crystal & symmetry & case & theory & remark & result \\
\hline
Sc$_{4}$YN$_{5}$ & I4/m & - & rev-vdW-DF2 & doubtful: the gap is so narrow that the bands may be crossed or inverted & calculated smallest direct gap 0.633 eV \\
AlZrMg & P$\bar{6}$2m & (10$\bar{1}$0) facet, thickness t = 13.6 Å & r2SCAN+rVV10 & - & electron work function 3.94 eV \\